Formula	System	Theory	Remark	Bader atomic charge Q of the attacked phosphorus centre [e]	Partial charge (Bader) on the leaving O [e]
BPSG with an atomic ratio B:P:Si = 3:2:14 (modeled as Si₂₈B₆P₄O₇₅)	reaction P-O + H2O → P-OH + H-O of one molecule with one P-O bond, at one 1.58 Å bond picked for a low product, with the attacked P bonded to 4 O, and the leaving O to 1 P and 1 Si at an angle of 122° to the bond, before the molecule comes	r2SCAN+rVV10	the glass is a bond-switching model	3.74	-1.59
phosphosilicate glass with one P to eight Si (modelled as Si32P4O74)	reaction P-O + HCl → P-Cl + H-O of one molecule with one P-O bond, at one 1.56 Å bond picked as typical, with the attacked P bonded to 4 O, and the leaving O to 1 P and 1 Si at an angle of 144° to the bond, before the molecule comes	r2SCAN+rVV10	the glass is a bond-switching model	3.77	-1.60